Calculated properties

We ran the mean of r2SCAN and BEEF-vdW on O/Ru(0001) after exposure to 4 L of O2 at 400 K and found that its differential O adsorption energy at the final coverage is -2.26 eV and its average O adsorption energy is -2.75 eV.

When O/Pt(111) after exposure to 300 L of O2 at 600 K is calculated with PET-MAD (a learned potential), the differential O adsorption energy at the final coverage is -1.37 eV and the average O adsorption energy is -1.75 eV.

When O/Ru(1 ML)/Pt(111) (25 L O2 dosed at 450 K) is calculated with the mean of r2SCAN and BEEF-vdW, the differential O adsorption energy at the final coverage is -2.27 eV and the average O adsorption energy is -2.71 eV.

We ran PET-MAD (a learned potential) on O/Ti(0001) after exposure to 10 L of O2 at 450 K and found that its differential O adsorption energy at the final coverage is -6.80 eV and its average O adsorption energy is -7.14 eV.

When O/Pd(1 ML)/Au(111) (300 L O2 dosed at 600 K) is calculated with r2SCAN (VASP), the differential O adsorption energy at the final coverage is -1.45 eV and the average O adsorption energy is -1.47 eV.

When oxygen on Nb(110), after 3 L of O2 at 350 K is calculated with the mean of r2SCAN and BEEF-vdW, the differential O adsorption energy at the final coverage is -4.75 eV and the average O adsorption energy is -4.79 eV.

When O/Re(0001) after exposure to 30 L of O2 at 400 K is calculated with PET-MAD (a learned potential), the differential O adsorption energy at the final coverage is -3.50 eV and the average O adsorption energy is -4.44 eV.

We ran PET-MAD (a learned potential) on O/Pd(1 ML)/Ru(0001) (30 L O2 dosed at 400 K) and found that its differential O adsorption energy at the final coverage is -1.04 eV and its average O adsorption energy is -1.40 eV.